DFT results

formula & space group & theory & remark & energy of formation [eV per atom] & measured \\
\hline
Ga₂CuRu & P4/mmm, No. 123 & hybrid DFT (HSE06) & doubtful: it includes the strain energy of another functional's geometry & -0.33 & - \\
In4B4P2SbAs5 & I-42m & MS-PBEl & doubtful: it includes the strain energy of another functional's geometry & 0.14 & - \\
Sb₄SeTe₅ & Imm2, No. 44 & WC & doubtful: it includes the strain energy of another functional's geometry & -0.02 & - \\
WV₂TiN₂ & Imm2, No. 44 & DFT (r2SCAN) & - & -0.89 & - \\
Sc4Ir2CuAgAl8 & Cm & DFT (PBEsol) & - & -0.64 & - \\
C54 TiSi2 & Fddd & rMS-RPBEl & doubtful: it includes the strain energy of another functional's geometry & -0.53 & formation enthalpy -42.9 kcal/mol (orthorhombic) \\
SnSrBaO₄ & Cmc2₁, No. 36 & DFT (r2SCAN) & - & -2.65 & - \\
Ta2IrCo2 & P4/mbm & PET-OMat-S (machine-learned potential) & - & -0.37 & - \\
GaIr₇ & Fm3̄m, No. 225 & DFT (r2SCAN) & - & -0.09 & - \\
Mo₄CrTaC₄ & P2/m, No. 10 & MACE-MPA-0 (machine-learned potential) & - & -0.20 & - \\
Au₁₅Pt & P6̄m2, No. 187 & r²SCAN+SOC & doubtful: it includes the strain energy of another functional's geometry & 0.01 & - \\
In₃YLa₂SeS₅ & Cm, No. 8 & SOGGA & doubtful: it includes the strain energy of another functional's geometry & -1.33 & - \\